Computed values

InP (F-43m) with Se on 3.12% of the P sites (6.1×10²⁰ cm⁻³), periodic array of neutral dopants, at the undoped r2SCAN+rVV10 lattice, no spin-orbit coupling
functional: HSE06 on r2SCAN geometries
remark: this method missed its lab check
optical bandgap increase with EF raised rigidly in the undoped host bands to give the same electron count: 1.084 eV
optical effective mass of the undoped host in the rigid-band approximation at the same electron concentration: 0.268 mₑ
unscreened plasma frequency ħω_p (rigid-band model of the undoped host, same electron density): 1.78 eV

bulk Ge (Fd-3m) containing Te_Ge defects at a site fraction of 1.85% (8.1×10²⁰ cm⁻³), periodic array of neutral dopants, at the undoped r2SCAN lattice, no spin-orbit coupling, conduction band edge taken at L
functional: LAK on r2SCAN geometries
remark: the same calculation in HSE06 missed its lab check
optical bandgap increase with EF raised rigidly in the undoped host bands to give the same electron count: 0.532 eV
optical effective mass of the undoped host in the rigid-band approximation at the same electron concentration: 0.225 mₑ
unscreened plasma frequency ħω_p (rigid-band model of the undoped host, same electron density): 3.15 eV

InGaZnO4 (R3m) with Zr on 11.1% of the In sites (1.4×10²¹ cm⁻³), crystal with Ga and Zn in separate layers, periodic array of neutral dopants, at the undoped r2SCAN lattice, no spin-orbit coupling
functional: TASK on r2SCAN geometries
remark: the same calculation in HSE06 missed its lab check
optical bandgap increase with EF raised rigidly in the undoped host bands to give the same electron count: 1.265 eV
optical effective mass of the undoped host in the rigid-band approximation at the same electron concentration: 0.476 mₑ
unscreened plasma frequency ħω_p (rigid-band model of the undoped host, same electron density): 1.99 eV

R3m-phase InGaZnO4 doped on the Zn site at Lu/(Lu + Zn) = 25 at.% (3.1×10²¹ Lu atoms/cm³), crystal with Ga and Zn in separate layers, periodic array of neutral dopants, at the undoped r2SCAN lattice, no spin-orbit coupling
functional: LAK on r2SCAN geometries
remark: the same calculation in HSE06 missed its lab check
optical bandgap increase with EF raised rigidly in the undoped host bands to give the same electron count: 1.960 eV
optical effective mass of the undoped host in the rigid-band approximation at the same electron concentration: 0.646 mₑ
unscreened plasma frequency ħω_p (rigid-band model of the undoped host, same electron density): 2.56 eV

silicon-doped InAs (F-43m) with a dopant concentration of 2.8×10²⁰ atoms/cm³ (1.56% of the arsenic replaced), periodic array of neutral dopants, at the undoped r2SCAN+rVV10 lattice, no spin-orbit coupling
functional: LAK on r2SCAN geometries
remark: the same calculation in HSE06 missed its lab check
energy upshift ΔE of the fundamental absorption edge: 0.218 eV
hole conductivity effective mass: 0.502 mₑ
unscreened plasma frequency: 0.873 eV

GaN (space group P63mc) doped with 1.2×10²¹ cm⁻³ Se (2.78% of the N sublattice), periodic array of neutral dopants, at the undoped r2SCAN lattice, no spin-orbit coupling
functional: HSE06 on r2SCAN geometries
remark: this method missed its lab check
optical bandgap increase with EF raised rigidly in the undoped host bands to give the same electron count: 1.528 eV
optical effective mass of the undoped host in the rigid-band approximation at the same electron concentration: 0.446 mₑ
unscreened plasma frequency ħω_p (rigid-band model of the undoped host, same electron density): 1.94 eV

hexagonal GaN (P63mc) in which Si substitutes for 1.39% of the Ga (dopant concentration 6.1×10²⁰ cm⁻³), periodic array of neutral dopants, at the undoped r2SCAN lattice, no spin-orbit coupling
functional: TASK on r2SCAN geometries
remark: the same calculation in HSE06 missed its lab check
optical bandgap increase with EF raised rigidly in the undoped host bands to give the same electron count: 1.070 eV
optical effective mass of the undoped host in the rigid-band approximation at the same electron concentration: 0.363 mₑ
unscreened plasma frequency ħω_p (rigid-band model of the undoped host, same electron density): 1.52 eV

β-Ga2O3 (C2/m) with Nb on 8.33% of the Ga sites (3.2×10²¹ cm⁻³), periodic array of neutral dopants, site beside 6 O, at the undoped r2SCAN lattice, site symmetry m, no spin-orbit coupling
functional: TASK on r2SCAN geometries
remark: the same calculation in HSE06 missed its lab check; dopant states pin the Fermi level, so the carrier count is an estimate
optical bandgap increase with EF raised rigidly in the undoped host bands to give the same electron count: 0.248 eV
optical effective mass of the undoped host in the rigid-band approximation at the same electron concentration: 0.328 mₑ
unscreened plasma frequency ħω_p (rigid-band model of the undoped host, same electron density): 0.632 eV

diamond-cubic Ge (Fd-3m) with 3.12% of its atoms replaced by P (1.4×10²¹ cm⁻³), periodic array of neutral dopants, at the undoped r2SCAN lattice, no spin-orbit coupling, conduction band edge taken at L
functional: LAK on r2SCAN geometries
remark: the same calculation in HSE06 missed its lab check; the sampled k-points may miss some valleys
upward shift of the absorption onset energy (pristine host, same electron density, uniform neutralising background): 0.470 eV
optical effective mass m*_opt of the dopant-free host with as many extra electrons and a uniform neutralizing background: 0.214 mₑ
unscreened plasma energy ħω_p of the undoped host at the same electron density in jellium: 2.97 eV

GaAs (F-43m) with Sn on 3.7% of the Ga sites (8.1×10²⁰ cm⁻³), periodic array of neutral dopants, at the undoped r2SCAN lattice, no spin-orbit coupling
functional: r2SCAN
remark: the same calculation in HSE06 missed its lab check
optical bandgap increase with EF raised rigidly in the undoped host bands to give the same electron count: 0.826 eV
optical effective mass of the undoped host in the rigid-band approximation at the same electron concentration: 0.204 mₑ
unscreened plasma frequency ħω_p (rigid-band model of the undoped host, same electron density): 2.34 eV

germanium-doped GaAs (F-43m) with a dopant concentration of 6.9×10²⁰ atoms/cm³ (3.12% of the gallium replaced), periodic array of neutral dopants, at the undoped r2SCAN lattice, no spin-orbit coupling
functional: LAK on r2SCAN geometries
remark: the same calculation in HSE06 missed its lab check
optical bandgap increase with EF raised rigidly in the undoped host bands to give the same electron count: 0.644 eV
optical effective mass of the undoped host in the rigid-band approximation at the same electron concentration: 0.212 mₑ
unscreened plasma frequency ħω_p (rigid-band model of the undoped host, same electron density): 2.11 eV

monoclinic β-Ga2O3 (C2/m) with 1.67% of the Ga atoms replaced by Hf (6.3×10²⁰ cm⁻³), periodic array of neutral dopants, site beside 6 O, at the undoped r2SCAN lattice, no spin-orbit coupling
functional: TASK on r2SCAN geometries
remark: the same calculation in HSE06 missed its lab check
optical bandgap increase with EF raised rigidly in the undoped host bands to give the same electron count: 0.781 eV
optical effective mass of the undoped host in the rigid-band approximation at the same electron concentration: 0.406 mₑ
unscreened plasma frequency ħω_p (rigid-band model of the undoped host, same electron density): 1.47 eV

cadmium-doped GaAs (F-43m) with a dopant concentration of 8.1×10²⁰ atoms/cm³ (3.7% of the gallium replaced), periodic array of neutral dopants, at the undoped r2SCAN lattice, no spin-orbit coupling
functional: HSE06 on r2SCAN geometries
remark: this method missed its lab check
rigid-band blue shift of the absorption edge of the undoped host at the same hole density: 0.480 eV
rigid-band optical mass of the undoped host at the same hole density: 0.408 mₑ
unscreened plasma energy Ep for an equal density of holes in the frozen band structure of the undoped crystal: 1.66 eV

silicon-doped GaAs (F-43m) with a dopant concentration of 8.1×10²⁰ atoms/cm³ (3.7% of the gallium replaced), periodic array of neutral dopants, at the undoped r2SCAN lattice, no spin-orbit coupling
functional: r2SCAN
remark: the same calculation in HSE06 missed its lab check
optical bandgap increase with EF raised rigidly in the undoped host bands to give the same electron count: 0.826 eV
optical effective mass of the undoped host in the rigid-band approximation at the same electron concentration: 0.204 mₑ
unscreened plasma frequency ħω_p (rigid-band model of the undoped host, same electron density): 2.34 eV

monoclinic β-Ga2O3 (C2/m) with 2.5% of the Ga atoms replaced by Ce (9.5×10²⁰ cm⁻³), periodic array of neutral dopants, site beside 6 O, at the undoped r2SCAN lattice, no spin-orbit coupling
functional: LAK on r2SCAN geometries
remark: the same calculation in HSE06 missed its lab check; dopant states pin the Fermi level, so the carrier count is an estimate
optical bandgap increase with EF raised rigidly in the undoped host bands to give the same electron count: 0.479 eV
optical effective mass of the undoped host in the rigid-band approximation at the same electron concentration: 0.339 mₑ
unscreened plasma frequency ħω_p (rigid-band model of the undoped host, same electron density): 1.00 eV

zinc-doped InAs (F-43m) with a dopant concentration of 5.6×10²⁰ atoms/cm³ (3.12% of the indium replaced), periodic array of neutral dopants, at the undoped r2SCAN+rVV10 lattice, no spin-orbit coupling
functional: TASK on r2SCAN geometries
remark: the same calculation in HSE06 missed its lab check
energy upshift ΔE of the fundamental absorption edge: 0.363 eV
hole conductivity effective mass: 0.465 mₑ
unscreened plasma frequency: 1.28 eV

diamond-cubic Ge (Fd-3m) with 3.12% of its atoms replaced by Bi (1.4×10²¹ cm⁻³), periodic array of neutral dopants, at the undoped r2SCAN lattice, no spin-orbit coupling, conduction band edge taken at L
functional: r2SCAN
remark: the same calculation in HSE06 missed its lab check
optical bandgap increase with EF raised rigidly in the undoped host bands to give the same electron count: 0.639 eV
optical effective mass of the undoped host in the rigid-band approximation at the same electron concentration: 0.202 mₑ
unscreened plasma frequency ħω_p (rigid-band model of the undoped host, same electron density): 3.05 eV

cadmium-doped InAs (F-43m) with a dopant concentration of 5.6×10²⁰ atoms/cm³ (3.12% of the indium replaced), periodic array of neutral dopants, at the undoped r2SCAN+rVV10 lattice, no spin-orbit coupling
functional: r2SCAN
remark: the same calculation in HSE06 missed its lab check
rigid-band blue shift of the absorption edge of the undoped host at the same hole density: 0.396 eV
rigid-band optical mass of the undoped host at the same hole density: 0.473 mₑ
unscreened plasma energy Ep for an equal density of holes in the frozen band structure of the undoped crystal: 1.27 eV

magnesium-doped InP (F-43m) with a dopant concentration of 7.3×10²⁰ atoms/cm³ (3.7% of the indium replaced), periodic array of neutral dopants, at the undoped r2SCAN+rVV10 lattice, no spin-orbit coupling
functional: r2SCAN
remark: the same calculation in HSE06 missed its lab check
rigid-band blue shift of the absorption edge of the undoped host at the same hole density: 0.359 eV
rigid-band optical mass of the undoped host at the same hole density: 0.517 mₑ
unscreened plasma energy Ep for an equal density of holes in the frozen band structure of the undoped crystal: 1.39 eV

GaAs (F-43m) with C on 6.25% of the As sites (1.4×10²¹ cm⁻³), periodic array of neutral dopants, at the undoped r2SCAN lattice, no spin-orbit coupling
functional: LAK on r2SCAN geometries
remark: the same calculation in HSE06 missed its lab check
rigid-band blue shift of the absorption edge of the undoped host at the same hole density: 0.627 eV
rigid-band optical mass of the undoped host at the same hole density: 0.453 mₑ
unscreened plasma energy Ep for an equal density of holes in the frozen band structure of the undoped crystal: 2.05 eV

InAs (F-43m) with a substitutional beryllium concentration of 1.1×10²¹ cm⁻³ (6.25% of the indium sublattice), periodic array of neutral dopants, at the undoped r2SCAN+rVV10 lattice, no spin-orbit coupling
functional: HSE06 on r2SCAN geometries
remark: this method missed its lab check
energy upshift ΔE of the fundamental absorption edge: 0.618 eV
hole conductivity effective mass: 0.491 mₑ
unscreened plasma frequency: 1.77 eV

InP (F-43m) with a substitutional cadmium concentration of 1.2×10²¹ cm⁻³ (6.25% of the indium sublattice), periodic array of neutral dopants, at the undoped r2SCAN+rVV10 lattice, no spin-orbit coupling
functional: TASK on r2SCAN geometries
remark: the same calculation in HSE06 missed its lab check
rigid-band blue shift of the absorption edge of the undoped host at the same hole density: 0.502 eV
rigid-band optical mass of the undoped host at the same hole density: 0.520 mₑ
unscreened plasma energy Ep for an equal density of holes in the frozen band structure of the undoped crystal: 1.80 eV

germanium-doped InAs (F-43m) with a dopant concentration of 6.6×10²⁰ atoms/cm³ (3.7% of the indium replaced), periodic array of neutral dopants, at the undoped r2SCAN+rVV10 lattice, no spin-orbit coupling
functional: HSE06 on r2SCAN geometries
remark: this method missed its lab check; the sampled k-points may miss some valleys
upward shift of the absorption onset energy (pristine host, same electron density, uniform neutralising background): 1.487 eV
optical effective mass m*_opt of the dopant-free host with as many extra electrons and a uniform neutralizing background: 0.231 mₑ
unscreened plasma energy ħω_p of the undoped host at the same electron density in jellium: 1.98 eV

ZnO (space group P63mc) doped with 1.2×10²¹ cm⁻³ Sb (2.78% of the Zn sublattice), periodic array of neutral dopants, at the undoped r2SCAN lattice, site symmetry 3m, no spin-orbit coupling
functional: LAK on r2SCAN geometries
remark: the same calculation in HSE06 missed its lab check; another form is close in energy, and other methods may prefer it
optical bandgap increase with EF raised rigidly in the undoped host bands to give the same electron count: 1.319 eV
optical effective mass of the undoped host in the rigid-band approximation at the same electron concentration: 0.469 mₑ
unscreened plasma frequency ħω_p (rigid-band model of the undoped host, same electron density): 1.86 eV